DFT results

formula	case	functional	remark	result
ion-pair process e⁻ + P(CF3)3 → [P(CF3)2]⁻ + [CF3]⁺ + e⁻ (gas phase)	-	r2SCAN-D4//ωB97X-D3(BJ)	not checked against measurements	minimum energy thermochemically required for the reaction at 0 K 9.18 eV
initially clean GaAs(110) after adsorption of 17.7 Cl atoms per nm²	A = 1.35 nm² per surface cell	r2SCAN+rVV10	a rebuilt layer, which a real surface needn't reach; this method missed its lab check on level shifts	change in the vacuum level from the unmodified surface, with potentials aligned deep in the slab 1.26 eV